{"compound": "Rb3Na2AuSb2 (10-10) surface", "space_group": "#166", "system": "8.3 Å film", "method": "HISS", "remark": "doubtful: it includes the strain energy of another functional's geometry", "surface energy [J/m²]": 0.47}
{"compound": "Mo3Cr", "space_group": "P4/mmm", "system": "(110) surface, 4.3 Å film", "method": "HSE06", "remark": "doubtful: it includes the strain energy of another functional's geometry", "surface energy [J/m²]": 3.14}
{"compound": "MgRh5Zn4", "space_group": "P4/mmm", "system": "(110) surface, 8.5 Å film", "method": "BLYP", "remark": "doubtful: it includes the strain energy of another functional's geometry", "surface energy [J/m²]": 1.24}
{"compound": "HgZn3SSe3 (010) surface", "space_group": "#8", "system": "4.0 Å film", "method": "r²SCAN", "surface energy [J/m²]": 0.29}
{"compound": "Sr2ZnPAs (100) surface", "space_group": "#36", "system": "8.4 Å film", "method": "PET-OMat-S (machine-learned potential)", "surface energy [J/m²]": 0.76}
{"compound": "Ga4NP2Sb (11-20) surface", "space_group": "#156", "system": "9.5 Å film", "method": "MACE-MPA-0 (machine-learned potential)", "surface energy [J/m²]": 0.12}
{"compound": "YIrSi3 (100) surface", "space_group": "#107", "system": "8.3 Å film", "method": "r2SCAN+SOC", "remark": "doubtful: it includes the strain energy of another functional's geometry", "surface energy [J/m²]": 1.32}
{"compound": "Sc2W2C3 (001) surface", "space_group": "#12", "system": "10.3 Å film", "method": "r2SCAN+SOC", "remark": "doubtful: it includes the strain energy of another functional's geometry", "surface energy [J/m²]": 2.26}
{"compound": "FeCo3Pd2", "space_group": "P3m1", "system": "(11-20) surface, 7.8 Å film", "method": "vdW-DF2", "remark": "doubtful: it includes the strain energy of another functional's geometry", "surface energy [J/m²]": 1.24}
{"compound": "Ca2ZrO4 (010) surface", "space_group": "#55", "system": "9.8 Å film", "method": "PBEsol", "surface energy [J/m²]": 1.15}
{"compound": "Ti2RhSi2 (100) surface", "space_group": "#12", "system": "8.6 Å film", "method": "LDA", "remark": "doubtful: it includes the strain energy of another functional's geometry", "surface energy [J/m²]": 2.54}
{"compound": "Ti4RuAlN2 (11-20) surface", "space_group": "#187", "system": "7.3 Å film", "method": "r²SCAN", "surface energy [J/m²]": 2.44}
{"compound": "CdZn2Se3 (11-20) surface", "space_group": "#156", "system": "4.1 Å film", "method": "LDA", "remark": "doubtful: it includes the strain energy of another functional's geometry", "surface energy [J/m²]": 0.38}
{"compound": "Y4AuAl3", "space_group": "P4/mmm", "system": "(110) surface, 5.0 Å film", "method": "r2SCAN+SOC", "remark": "doubtful: it includes the strain energy of another functional's geometry", "surface energy [J/m²]": 1.11}
{"compound": "MgWRh2 (110) surface", "space_group": "#123", "system": "4.0 Å film", "method": "r²SCAN", "surface energy [J/m²]": 2.32}
{"compound": "Mg6PtGa2", "space_group": "P-62m", "system": "(10-10) surface, 13.4 Å film", "method": "r²SCAN", "surface energy [J/m²]": 0.87}
{"compound": "Sr2MgSn (110) surface", "space_group": "#225", "system": "8.5 Å film", "method": "PET-MAD-S 1.6 (machine-learned potential)", "surface energy [J/m²]": 0.56}
{"compound": "EuGa", "space_group": "C2/m", "system": "(001) surface, 10.5 Å film", "method": "HSE06", "remark": "doubtful: it includes the strain energy of another functional's geometry", "surface energy [J/m²]": 0.49}
{"compound": "Ti2RuNiGe2 (100) surface", "space_group": "#31", "system": "11.4 Å film", "method": "r²SCAN", "surface energy [J/m²]": 2.19}
{"compound": "NdZnAsO (101) surface", "space_group": "#129", "system": "3.6 Å film", "method": "PBEsol+SOC", "surface energy [J/m²]": 0.74}
{"compound": "In2GaSb3 (001) surface", "space_group": "#12", "system": "16.8 Å film", "method": "PBEsol", "surface energy [J/m²]": 0.31}
{"compound": "ordered In0.5Ga0.5O (11-20) surface", "space_group": "#166", "system": "6.0 Å film", "method": "PBEsol", "surface energy [J/m²]": 1.16}
{"compound": "Mn3Ge", "space_group": "P63/mmc", "system": "(10-11) surface, 12.0 Å film", "method": "PET-OMat-S (machine-learned potential)", "surface energy [J/m²]": 1.93}
{"compound": "In2GaAlSe6 (001) surface", "space_group": "#15", "system": "7.9 Å film", "method": "MACE-MPA-0 (machine-learned potential)", "surface energy [J/m²]": 0.33}
{"compound": "Fe4Rh5Zn (101) surface", "space_group": "#123", "system": "11.6 Å film", "method": "r²SCAN", "surface energy [J/m²]": 2.48}
{"compound": "Pd3Cu", "space_group": "P63/mmc", "system": "(0001) surface, 8.9 Å film", "method": "BEEF-vdW", "surface energy [J/m²]": 1.27}
{"compound": "BaAg4Sb2 (001) surface", "space_group": "#136", "system": "11.2 Å film", "method": "PET-OMAD-S (machine-learned potential)", "surface energy [J/m²]": 0.65}
{"compound": "SrTeO4", "space_group": "P2/c", "system": "(010) surface, 18.1 Å film", "method": "PET-OMat-S+D3(BJ) (machine-learned potential)", "surface energy [J/m²]": 0.60}
{"compound": "SrSiAs2 (110) surface", "space_group": "#122", "system": "12.6 Å film", "method": "r²SCAN", "surface energy [J/m²]": 0.56}
{"compound": "Cu2ZrF8 (101) surface", "space_group": "#97", "system": "9.4 Å film", "method": "SevenNet-l3i5 (machine-learned potential)", "surface energy [J/m²]": 0.38}
{"compound": "PuOCl (100) surface", "space_group": "#129", "system": "5.9 Å film", "method": "MACE-MPA-0 (machine-learned potential)", "surface energy [J/m²]": 0.73}
{"compound": "CoAg2Al2 (110) surface", "space_group": "#107", "system": "14.6 Å film", "method": "optB88-vdW", "remark": "doubtful: it includes the strain energy of another functional's geometry", "surface energy [J/m²]": 1.30}